First-principles data

Si₄Ti₃Zr in Pm, No. 6 was studied in PET-OMat-S (machine-learned potential), where its E_form equals -0.8 eV/atom. zinc-blende AsGa in F4̄3m, No. 216 was studied in GGA-PBE, where its calculated density equals 5.005 g/cm³, its average nearest-neighbor distance equals 2.498 angstrom, its a-axis length equals 5.769 angstrom and its mean distance between the arsenic site and the 4 closest atoms equals 2.498 angstrom. When it is measured, the density is 5.32 g/cm³ (zincblende, 300 K) and a = 5.653 Å (zincblende, 300 K). Al₃C₅Hf₃ in P6₃/mmc, No. 194 was studied in r²SCAN+SOC, where its D(E) averaged from about 0.4 eV below to about 0.4 eV above E_F equals 0.076 states/eV per atom. chalcopyrite CuGaS2 in I-42d was studied in GGA-PBE, where its direction-averaged hole mass m_h (harmonic mean) equals 0.332 m0. When it is measured, the hole mass is 0.69 m_e (chalcopyrite). Within MACE-MPA-0 (machine-learned potential), AgAl₃Cu₃Pt₅ in P2/m, No. 10 (-3% (100) biaxial strain, out-of-plane dimension fixed) is found to have an energy relative to the unstrained structure of 37.49 meV per atom and an average in-plane stress (tensile positive) of -15.39 GPa. CeCuO₄Sr in I4mm, No. 107 was studied in GGA-PBE (remark: doubtful), where its D(E) averaged from about 0.2 eV below to about 0.2 eV above E_F equals 0.532 states/eV per atom. Ag₂CuIn in P3m1, No. 156 (under biaxial strain of -0.75% in the (0001) plane) was studied in GGA-PBEsol, where its mean atomic volume equals 17 Å³/atom. Within HSE, a 2D form of MnSb₂Se₂Te₂ is found to have an ionization energy of 5.4 eV. TiSiO4 in I41md (+1.5% biaxial strain in the (100) plane) was studied in GGA-PBEsol, where its direction-averaged hole mass m_h (harmonic mean) equals 1.601 m0. Within PBE+D3, N₂SiZn in P3m1, No. 156 is found to have a m_e* of 0.22 m0. C₅GeSn₆ in P3m1, No. 156 was studied in rev-vdW-DF2, where its E_form equals 0.8 eV/atom. Li2BrCl in Fd-3m was studied in PET-MAD-S 1.6+D3(BJ) (machine-learned potential), where its mean atomic volume equals 18 Å³/atom. TiPt2CoSi4 in Pm (-1.5% uniaxial strain along [010]) was studied in GGA-PBE, where its a-axis length equals 5.486 angstrom, its lattice constant b equals 3.439 angstrom, its cell length c equals 6.188 angstrom, its calculated density equals 8.668 g/cm³, its average nearest-neighbor distance equals 2.402 angstrom and its shortest Co–neighbor distance in the first coordination shell equals 2.326 angstrom. fluorite-type Ga₂Pt in Fm3̄m, No. 225 was studied in GGA-PBE, where its average nearest-neighbor distance equals 2.603 angstrom, its a-axis length equals 6.011 angstrom and its mean distance between the gallium site and the 4 closest atoms equals 2.603 angstrom. In experiments on it, a = 5.91 Å (C1 (fluorite or antifluorite type)). Within r²SCAN, B2 PtTi is found to have an E_form of -0.8 eV/atom. BaCaRu2O6 in I-42m was studied in MACE-MPA-0 (machine-learned potential), where its E_form equals -1.9 eV/atom.